DFT results

## rock-salt zirconium carbide, (0 0 1) facet, 14.1 Å film
PBEsol results
remark: doubtful: it includes the strain energy of another functional's geometry
specific surface energy: 1.82 J/m2
experiment: ZrC (Fm-3m): mean surface energy = 0.9 J/m²

## In2AlP3 (Cc), (0 1 0) facet, 3.5 Å film
PBEsol results
specific surface energy: 0.56 J/m2

## Ti2Co4AgAl (Cmmm), (100) surface, 15.1 Å film
PET-OMat-S (machine-learned potential) results
specific surface energy: 2.10 J/m2

## fcc cobalt, (1 1 0) facet, 11.0 Å film
PBEsol results
specific surface energy: 2.89 J/m2
experiment: Co (Fm-3m): mean surface energy = 2.282 J/m² (high temperature, near melting point)

## AlBAs2 (R3m), (11-20) facet, 5.5 Å film
r2SCAN results
remark: doubtful: it includes the strain energy of another functional's geometry
specific surface energy: 0.69 J/m2

## ordered GaAs0.5Sb0.5 (P3m1), (11-20) facet, 10.6 Å film
MACE-MPA-0 (machine-learned potential) results
specific surface energy: 0.40 J/m2

## Ti3Te4 (C2/m), (0 0 1) facet, 6.2 Å film
PBE results
specific surface energy: 0.62 J/m2

## Ti3Mo4 (C2/m), (1 1 0) facet, 12.7 Å film
PET-OMat-S (machine-learned potential) results
specific surface energy: 2.40 J/m2

## SrSnP (P4/nmm), (1 1 0) facet, 9.2 Å film
LDA results
remark: doubtful: it includes the strain energy of another functional's geometry
specific surface energy: 0.49 J/m2

## V2B3 (Cmcm), (001) surface, 7.5 Å film
PBE results
specific surface energy: 3.64 J/m2

## C40 tungsten disilicide, (0001) facet, 6.6 Å film
PBE results
specific surface energy: 1.99 J/m2

## NiRhCuAl (Pmm2), (1 1 0) facet, 8.6 Å film
PBEsol results
specific surface energy: 1.63 J/m2

## ordered Cs0.5Na0.5Cl (R-3m), (11-20) facet, 8.9 Å film
PET-MAD-S 1.6 (machine-learned potential) results
specific surface energy: 0.19 J/m2

## ZrPt (Cmcm), (0 0 1) facet, 12.8 Å film
PBEsol results
specific surface energy: 2.12 J/m2

## φ-AgIn2 (I4/mcm), (101) surface, 4.3 Å film
revPBE results
remark: doubtful: it includes the strain energy of another functional's geometry
specific surface energy: 0.37 J/m2

## PtPdGe2 (Pmn21), (010) surface, 5.7 Å film
LDA results
remark: doubtful: it includes the strain energy of another functional's geometry
specific surface energy: 1.67 J/m2

## NiFe (P-6m2), (11-20) facet, 7.4 Å film
PET-OMat-S (machine-learned potential) results
specific surface energy: 2.42 J/m2

## lutetium nitride (Fm-3m), (0 0 1) facet, 11.9 Å film
PET-OMat-S+D3(BJ) (machine-learned potential) results
specific surface energy: 1.68 J/m2

## AuAg3 (R-3m), (11-20) facet, 5.9 Å film
PBE results
specific surface energy: 0.90 J/m2

## Mn2CoNiP2 (P2_1/m), (0 1 0) facet, 5.1 Å film
PET-OMat-S (machine-learned potential) results
specific surface energy: 1.88 J/m2

## NiAg2Al5 (Pmm2), (1 1 0) facet, 11.6 Å film
MACE-MPA-0 (machine-learned potential) results
specific surface energy: 0.64 J/m2

## SnSi2CGe2 (Imm2), (1 0 0) facet, 3.6 Å film
optB88-vdW results
remark: doubtful: it includes the strain energy of another functional's geometry
specific surface energy: 0.77 J/m2

## zinc metastannate (C2/m), (1 0 0) facet, 19.0 Å film
PBE results
specific surface energy: 0.60 J/m2

## Ag2Ni3Sn2 (C2/m), (001) surface, 5.0 Å film
PBEsol results
specific surface energy: 1.29 J/m2